r2SCAN+rVV10 run on WMoS3Se (Pm), sheet, 2 layers (remark: doubtful) finished: electron affinity (EA) = 4.4 eV
LDA run on beta-trisilicon tetranitride (0001), d_slab = 4.4 Å finished: electron affinity (EA) = 4.8 eV [lab value: Si3N4 (amorphous): electron affinity = 2 eV]
PBE+D3(BJ) run on aluminium nitride (110) (Fm-3m), d_slab = 5.7 Å finished: electron affinity (EA) = 3.8 eV [lab value: AlN (P63mc): electron affinity = 1.9 eV]
r²SCAN run on SrCa2F6 (10-10) (P-3m1), d_slab = 13.6 Å finished: electron affinity (EA) = 0.9 eV
r²SCAN run on SrCu2O3 (100) (Pmmn), d_slab = 4.0 Å finished: electron affinity (EA) = 4.4 eV
PBE+D3(BJ) run on Sb4AsTe4Br, atomically thin sheet (remark: doubtful) finished: electron affinity (EA) = 4.5 eV
RPBE run on ordered GaP0.5As0.5 (110) (Pmc2_1), d_slab = 6.9 Å finished: electron affinity (EA) = 3.5 eV
PBE run on AlBN2, thin (11-20)-oriented layer, ~9 Å slab cut parallel to the {110} planes of the cubic parent structure finished: electron affinity (EA) = 2.6 eV
r²SCAN run on BaAgAs (P63/mmc), (11-20) surface, 11.4 Å film finished: electron affinity (EA) = 3.2 eV
r2SCAN+D3(BJ) run on ordered ZrS0.5Se1.5 (Cm), atomically thin sheet, 3 layers thick (remark: doubtful) finished: electron affinity (EA) = 5.2 eV
r²SCAN run on w-boron nitride (11-20), d_slab = 3.8 Å finished: electron affinity (EA) = 3.8 eV [lab value: BN (cubic, F-43m): electron affinity = -0.3 eV]
HSE06@PBE run on TaNbMo2O11 (R3m), atomically thin sheet, 1-layer slab (remark: doubtful) finished: electron affinity (EA) = 5.6 eV
RPBE run on Si3Ge2Sn (11-20) (P3m1), H-terminated 8.1 Å slab finished: electron affinity (EA) = 3.2 eV
PW91 run on wurtzite cadmium(II) sulfide (11-20), d_slab = 10.5 Å finished: electron affinity (EA) = 4.5 eV [lab value: CdS (P63mc): electron affinity = 4.5 eV (n-type)]
LDA run on HfPtSe4, atomically thin sheet finished: electron affinity (EA) = 4.8 eV
HSE06 run on CdCl2 (R-3m), sheet, 3 layers finished: electron affinity (EA) = 3.8 eV